| crystal | symmetry | theory | result |
|---|---|---|---|
| In3 Ru1 Y1 | Pm-3m, No. 221 | r2SCAN | interband ε2 at 3 eV 15; interband ε2 at 5 eV 8.7 |
| ScZrPdIn | P4mm | r2SCAN | enthalpy of formation -0.61 eV/atom |